First-principles data

Calculations on neutral antisite Hf on the Pt sublattice in orthorhombic HfPtSi₂ (#31) (32-atom host supercell) with LAK yield a density of states within about 0.4 eV of the Fermi energy of 0.306 states/eV per atom. Calculations on Sc substituting for Ta in Ta6GaSb (Pm-3) (1 in 24) with DFT-r2SCAN yield a density of states within about 0.4 eV of the Fermi energy of 0.900 states/eV per atom. With HSE06+D3(BJ), we obtain for a substitutional Ge impurity at the Sn site (site 2 of 4) in monoclinic ordered SnS₁.₅Te₀.₅ (#6) (site fraction 1/8) a density of states within about 0.4 eV of the Fermi energy of 0.118 states/eV per atom. With DFT-r2SCAN, we obtain for the neutral Ag self-interstitial in hexagonal PdAg₁₅ (#187) (32-atom host supercell) a density of states within about 0.4 eV of the Fermi energy of 0.272 states/eV per atom. With PBEsol+SOC, we obtain for cubic BaSrUCoO₆ (#216) (remark: doubtful) a density of states within about 0.4 eV of the Fermi energy of 0.532 states/eV per atom. Calculations on the neutral C interstitial in tetragonal Mg₂Rh₄SnGe (#123) (32-atom host supercell) with r2SCAN+SOC yield a density of states within about 0.4 eV of the Fermi energy of 0.474 states/eV per atom. Calculations on Li substituting for Ge (site 2 of 2) in ScGe2BiSe5 (P3m1) (1 in 8) with DFT-HSE06 yield a density of states within about 0.4 eV of the Fermi energy of 0.096 states/eV per atom. Calculations on a neutral Si vacancy in Sc4Ga3Si (Pmm2) (32-atom cell) with r2SCAN+SOC yield a density of states within about 0.4 eV of the Fermi energy of 0.743 states/eV per atom.